First-principles data

Compound	Space group	Method	Bare Drude plasma energy [eV]	Lowest principal unscreened plasma frequency [eV]	Lowest plasmon energy [eV]	Plasmonic figure of merit −ε′/ε″ at 633 nm	Absorptance averaged over the solar spectrum in the opaque limit [%]	Visible light transmission (VLT) through a 10 nm film [%]
Ag3Zn2Al6	R-3m	r2SCAN meta-GGA	7.25	5.78	13.33	1.4	16	13